Simulation summary

first transition state (TS1) along the pathway by which HCl breaks the Ga–N bond of GaCl2(H2O)-NH2 (a cluster representing GaN) in water, 3 further explicit waters, etchant at 1 mol/L, its parts already together, a path on which the metal first binds the new group; at this point: Ga-Cl forms by ωB97M-V/SMD//B3LYP-D4 -> Ga-N WBO (bond to leaving group) 0.51, central Ga atomic charge (IAO) 0.99 e, intrinsic atomic orbital (IAO) charge of the departing nitrogen -0.78 e, bond order (Wiberg) of the nascent Ga–Cl bond 0.30
the intermediate in the aqueous cleavage of the Ga-N bond of Ga(OH)2(H2O)-NHGa(OH)2(H2O) (a cluster model of GaN) by HBr, 3 further explicit waters, etchant at 1 mol/L, its parts already together, a path on which the metal first binds the new group; at this point: with the bond whole and a new group other than water on the metal by ωB97M-V/SMD//B3LYP-D4 -> Ga-N WBO (bond to leaving group) 0.55, central Ga atomic charge (IAO) 1.16 e, intrinsic atomic orbital (IAO) charge of the departing nitrogen -0.95 e, Wiberg bond order of the new Ga–Br bond 0.86
the intermediate in the aqueous cleavage of the Ga-N bond of Ga(OH)2(H2O)-NHGa(OH)2(H2O) (a cluster model of GaN) by NH3, 3 further explicit waters, etchant at 1 mol/L, a path on which the metal first binds the new group; at this point: with the bond whole and a new group other than water on the metal by ωB97M-V/SMD//B3LYP-D4 -> Ga-N WBO (bond to leaving group) 0.57, central Ga atomic charge (IAO) 1.37 e, intrinsic atomic orbital (IAO) charge of the departing nitrogen -0.95 e